DFT results

Calculations on HfTi2C3 (P-3m1) with SevenNet-0 (machine-learned potential) yield an enthalpy of formation of -0.91 eV atom⁻¹.